gas-phase reaction NbCl5 + N2H4 → Nb(NH2NH)Cl4 + HCl by ωB97M-V//ωB97X-D3(BJ) → Eckart tunneling factor at the highest transition state (100 °C) 1, Eckart tunneling factor at the highest transition state (200 °C) 1, Eckart tunneling factor at the highest transition state (300 °C) 1, Eckart tunneling factor at the highest transition state (400 °C) 1
polar orthorhombic (Pca21) HfO2 with Y on 6.25% of the cation sites and compensating vacancies on 1.56% of the O sites, (001) film at -2% biaxial strain, one quasi-random Hf30Y2O63 cell, single domain, axis 1 the long one and 3 along the polarization as counted from fluorite by r2SCAN+rVV10 (remark: not checked against measurements) → elastic constant C11 453 GPa, elastic constant C22 406 GPa, elastic constant C33 427 GPa, elastic constant C23 150 GPa, elastic constant C13 145 GPa, elastic constant C12 201 GPa
clean TiN(100) surface, reaction Ru(tmm)(CO)3 → Ru(tmm)(CO)2* + CO* (Ru(tmm)(CO)3 = tricarbonyl(trimethylenemethane)ruthenium) at a full inhibitor layer of butanethiol (bound by BuSH → C4H9S* + ½ H2; 5.6 per nm²), 1.78 nm² cell, gas at 10 Pa by transition-state theory on rev-vdW-DF2//r2SCAN+rVV10 (remark: not checked against measurements; from a constrained structure, not a true saddle; its electronic state is in doubt; the final products' energy is unknown; the inhibitors move aside, over an unknown barrier; the reference layer relaxed to a lower form; with estimated vibrations) → log10 of the net rate per site in s⁻¹, ignoring competing reactions (150 °C) -71.0, log10 of the net rate per site in s⁻¹, ignoring competing reactions (250 °C) -57.9, log10 of the net rate per site in s⁻¹, ignoring competing reactions (350 °C) -48.9
diamond cubic Si in Fd-3m, Se on Si's site next to Se on Si's site, net spin 1 μB at charge +1 and 0 μB at charge 0 by r2SCAN (remark: depends on the cell's size; from an extrapolated curve; such barriers missed their lab check, and real ones can be far lower) → classical capture barrier from the configuration-coordinate curves (electron capture at charge +1) 0.33 eV
fluorinated α-Al2O3(0001), with 15.3 bridging F per nm², after adsorbing 1.5 HF per nm², 1.37 nm² cell by r2SCAN+rVV10 (remark: a rebuilt layer, which a real surface needn't reach) → mean Bader charge before the modification (lifted surface Al bonded to 1 F of the added atoms) 2.62 e, mean Bader charge after the modification (lifted surface Al bonded to 1 F of the added atoms) 2.64 e, mean length of the intact back bonds to F, O before the modification (lifted surface Al bonded to 1 F of the added atoms) 1.798 Å, mean length of the intact back bonds to F, O after the modification (lifted surface Al bonded to 1 F of the added atoms) 1.811 Å
gaseous Cr(CO)2⁻, quartet, anion of: dicarbonylchromium by ωB97X-D3(BJ) (remark: a ground state's spin is unsure) → Hirshfeld charge on the Cr atom 0.02 e, Hirshfeld charge on each carbonyl ligand -0.51 e, Hirshfeld spin population on the Cr atom 3.97, Hirshfeld spin population on each carbonyl ligand -0.49
amorphous SiO2 with 4.1 OH/nm², reaction O-H* + Hf(NO3)4 → O-Hf(NO3)3* + HNO3, 1.45 nm² cell by HSE06-D3(BJ)//r2SCAN+rVV10 (remark: not checked against measurements; one patch of a glass that a learned potential made; the slab has a lower form) → reaction energy (from the separated reactants to the adsorbed products) -0.86 eV, reaction energy (from the separated reactants to the separated products) -0.32 eV, reaction energy (from the separated reactants to the separated products, with the surface annealed) -0.51 eV, desorption energy of the gaseous product 0.54 eV
SiH(NMe2)3 adsorbed on bare rutile SnO2(110), coverage 0.78 per nm², intact by RPBE-D3//r2SCAN+rVV10 (remark: not checked against measurements; depends on the slab's thickness; at best metastable, as a reacted form is lower in r2SCAN+rVV10) → adsorption energy (negative if bound) -1.72 eV
aqueous cleavage of the Si-H bond of Si(OSiH3)(SiH3)(OH)-H (a cluster model of silicon with oxygen) by F⁻, 3 further explicit waters, etchant at 1 mol/L, associative path by r2SCAN-D4/SMD//B3LYP-D4 (remark: this method missed its lab check) → Gibbs energy barrier at 25 °C (largest rise from the reactants or any minimum reached first) 47.6 kJ/mol, log10 of the Eyring rate per bond in s⁻¹ (25 °C, 1 mol/L of etchant) 4.5
amorphous InGaZnO4 cooled from the melt at 3 K/ps, O atom (bonded to 1 In, 1 Ga and 1 Zn at 1.82 to 2.03 Å), defect-free, quenched sample 2 by HSE06 on r2SCAN geometries (remark: such values missed their lab check; a learned potential made the glass) → quadrupole coupling C_Q of ¹⁷O 5.66 MHz
monoclinic HfO2 in P2_1/c, nearest-neighbor Zr_Hf–Vac_O pair, on the O site with 4 Hf neighbours at a mean 2.20 Å, net spin 0 μB at charge 0 and 1 μB at charge -1 by r2SCAN (remark: the host also self-traps holes; such energies were too low in their lab check) → vertical emission energy if radiative (hole capture at charge -1) 3.56 eV
Ge(100)-(2×1), with one Cl on each dimer atom, etch step (*Ge)2(*GeCl)GeCl + HF(g) → (*Ge)2(*GeCl)GeF + HCl(g) (HF replacing Cl), 1.28 nm² cell by rev-vdW-DF2//r2SCAN+rVV10 (remark: not checked against measurements) → adsorption energy before reaction (negative if bound) -0.27 eV, reaction energy (from the separated reactants to the separated products) 0.38 eV, reaction energy (from the separated reactants to the adsorbed products, before desorption) 0.22 eV, desorption energy of the gaseous product 0.16 eV
CH3N(CH3)CHCH2 adsorbate on a Ni/Si-terminated NiSi(010) slab (bulk axes b < a < c) by rev-vdW-DF2 (remark: this method missed its lab check on binding energies) → harmonic free energy of adsorption at 10 Pa (200 °C) -0.52 eV, harmonic free energy of adsorption at 10 Pa (300 °C) -0.21 eV, harmonic free energy of adsorption at 10 Pa (400 °C) 0.09 eV
bare β-Si3N4(0001), surface Si atom (bonded to 3 N, and to O of the adsorbate; 0.2 Å below the adsorbate-free surface's top heavy atom) beside intact adsorbed CO, coverage 0.67 per nm² by r2SCAN ΔSCF on r2SCAN+rVV10 geometries (remark: its lab check passed, but had no case like this; the surface is metastable, as it has a lower form) → core-level Si 2p3/2 binding energy (from the vacuum level of the adsorbate-free surface, calibrated to one measured line) 108.61 eV, core-level Si 2p3/2 binding-energy shift (relative to the substrate's own line) 1.80 eV, initial-state part of the Si 2p3/2 shift (relative to the substrate's own line) 1.86 eV, final-state (screening) part of the Si 2p3/2 shift (relative to the substrate's own line) -0.06 eV
gas-phase reaction As(OH) → As + OH by a collision-limit estimate on r2SCAN-D4//PBE0-D3(BJ) (remark: not checked against measurements) → log10 of an upper bound on the high-pressure rate constant in s⁻¹ (200 °C) -19.7, log10 of an upper bound on the high-pressure rate constant in s⁻¹ (300 °C) -13.6, log10 of an upper bound on the high-pressure rate constant in s⁻¹ (400 °C) -9.3
beta-Ga2O3 in C2/m, Co_i by DD-RSH-CAM → distance from the Co atom to its nearest neighbour, O (charge +5) 1.92 Å, distance from the Co atom to its nearest neighbour, O (charge +3) 1.82 Å, distance from the Co atom to its nearest neighbour, O (charge +2) 1.86 Å, distance from the Co atom to its nearest neighbour, O (charge +1) 1.84 Å